Ni4Pt5Co4 (I4/m) | MACE-MPA-0 (machine-learned potential) | formation energy: -0.05 eV/atom
TiNb2Sn (F-43m) | vdW-DF3-opt2 (remark: doubtful: it includes the strain energy of another functional's geometry) | formation energy: -0.16 eV/atom
In2GaAlPAs3 (Fmm2) | r²SCAN | formation energy: -0.46 eV/atom
CuNiLaCa (Amm2) | HSE (remark: doubtful: it includes the strain energy of another functional's geometry) | formation energy: -0.17 eV/atom
Ge2PtS2Te2 (C2/m), two-dimensional structure, 1 layer | BEEF-vdW (remark: doubtful: it includes the strain energy of another functional's geometry) | formation energy: -0.19 eV/atom
Pb6PtNiSrBa (Amm2) | SCAN (remark: doubtful: it includes the strain energy of another functional's geometry) | formation energy: -0.48 eV/atom
MoW3Ta3 (R3m) | HSE (remark: doubtful: it includes the strain energy of another functional's geometry) | formation energy: -0.07 eV/atom
Ba2IrPdIn4 (Amm2) | rev-vdW-DF2 (remark: doubtful: it includes the strain energy of another functional's geometry) | formation energy: -0.45 eV/atom